compound & space group & system & functional & result \\
\hline
PbPS$_3$ & - & 2D slab, +4% biaxial strain in its plane & PBE & energy relative to the unstrained cell 13.53 meV/atom; mean in-plane stress, positive in tension 1.224 N/m \\
TiN & - & +1.6% uniaxial strain along [001] & GFN1-xTB (tight binding) & energy relative to the unstrained cell 2.123 meV/atom; uniaxial stress, positive in tension 4.062 GPa \\
Ru$_5$Pt & Pmmn & +0.75% biaxial strain in the (001) plane & MACE-MPA-0 (machine-learned potential) & energy relative to the unstrained cell 3.285 meV/atom; mean in-plane stress, positive in tension 4.912 GPa \\
Ag & - & +1.2% uniaxial strain along [110] & PET-OMAD-S (machine-learned potential) & energy relative to the unstrained cell 0.722 meV/atom; uniaxial stress, positive in tension 1.166 GPa \\
Li$_{12}$Au$_4$SO$_{11}$ & Amm2 & -0.75% uniaxial strain along [010] & PET-MAD-S 1.6 (machine-learned potential) & energy relative to the unstrained cell 0.179 meV/atom; uniaxial stress, positive in tension -0.711 GPa \\
GeBi$_2$Te$_4$ & - & 2D slab, +3% biaxial strain in its plane & PET-OMAD-S (machine-learned potential) & energy relative to the unstrained cell 8.942 meV/atom; mean in-plane stress, positive in tension 2.004 N/m \\
B3Al2Sb5 & I-4m2 & -1% biaxial strain in the (001) plane & PBE & energy relative to the unstrained cell 1.931 meV/atom; mean in-plane stress, positive in tension -1.365 GPa \\
SrCaTiSnO$_6$ & I$\bar{4}$ & -1.5% biaxial strain in the (100) plane, other dimensions held & rigid-ion Morse (force field) & energy relative to the unstrained cell 7.254 meV/atom; mean in-plane stress, positive in tension -6.542 GPa \\